Formula, Case, Theory, Remark, Stacking energy relative to AbbA BccB [meV per unit cell], Interlayer distance between facing atomic planes [Å]
"non-inverted GaS bilayer with AbbA AbbA stacking (sites lettered from the bottom, anions in capitals)", "at +2% biaxial strain, sites lettered from the bottom, anions in capitals", rev-vdW-DF2, not checked against measurements, 68.52, 3.744